Nb4Ni4Si7 (I4/mmm): theory against experiment

Lattice constant c: calculated: GGA-PBE 5.019 Å | lab: 4.988 Å (Co4Zr4Ge7 type)
Lattice constant a: calculated: GGA-PBE 12.64 Å | lab: 12.571 Å (Co4Zr4Ge7 type)